- LaAu2ZnCd (space group F222): DFT-LDA D(E) averaged from about 0.4 eV below to about 0.4 eV above EF 0.528 states/eV per atom
- IrNb (space group P4/mmm, tetragonal), (110)-plane biaxial strain: -0.8%: GGA-PBEsol calculated bandgap 0.00 eV [experiment: unstrained IrNb (phase not stated): band gap 0 eV (a metal, no gap)]